First-principles data

## Mo(N(CH3)2)4 adsorbed on Mo/Si-terminated tetragonal MoSi2(110)
r2SCAN+rVV10//rev-vdW-DF2 results
remark: the same calculation in rev-vdW-DF2 missed its lab check on binding energies
ΔG_ads (harmonic approximation, 200 °C, 10 Pa): -2.38 eV
ΔG_ads (harmonic approximation, 300 °C, 10 Pa): -1.98 eV
ΔG_ads (harmonic approximation, 400 °C, 10 Pa): -1.58 eV